DFT results

half-Heusler LiCdP in F-43m, (110) facet by DFT (r2SCAN) => surface energy 0.67 J/m²
AgFe(SeO₄)₂ in C2/m, (111) facet by r2SCAN+U => surface energy 0.48 J/m²
rocksalt CdSe, (100) facet by DFT (r2SCAN) => surface energy 0.33 J/m²
BaPd₅Si₂ in Immm, (001) facet by DFT (r2SCAN) => surface energy 0.98 J/m²